At the HSE06 hybrid DFT level, TaNbO4 in C2/m shows a calculated energy gap of 0.8 eV. According to HSE06 hybrid DFT, chromic fluoride in R-3c, no. 167 has a calculated energy gap of 5.3 eV. At the HSE06 hybrid DFT level, CsCdP in P63/mmc shows a calculated energy gap of 1.0 eV. At the r2SCAN+rVV10 level, ordered CdTe0.8S0.2 in I-4, no. 82 shows a calculated energy gap of 1.1 eV. According to r2SCAN+rVV10, bismuth gallium oxide (BiGaO3) in Pcca, no. 54 has a calculated energy gap of 2.4 eV. At the r2SCAN meta-GGA level, L12 Mn3Sb shows a calculated energy gap of 0.0 eV. At the HSE06 hybrid DFT level, magnesium zinc nitride (Mg8ZnN6) in P63/mcm, no. 193 shows a calculated energy gap of 2.2 eV. At the HSE06 hybrid DFT level, lithium vanadium chloride (LiVCl4) in C2/m, no. 12 shows a calculated energy gap of 2.8 eV. According to HSE06 hybrid DFT, barium zirconium oxide (Ba4Zr3O10) in I4/mmm, no. 139 has a calculated energy gap of 4.7 eV. According to r2SCAN meta-GGA, VRh in Cmmm has a calculated energy gap of 0.0 eV. According to r2SCAN meta-GGA, scandium vanadium oxide (Sc2V3O8) in C2/m, no. 12 has a calculated energy gap of 0.6 eV. According to DD-RSH-CAM with spin-orbit coupling, In2SeS2 in I41md has a calculated energy gap of 3.4 eV.